Q: What does revM06 give for ZnGeSe₂ (P3m1)?
A: The calculated VBM–CBM gap is 3.1 eV.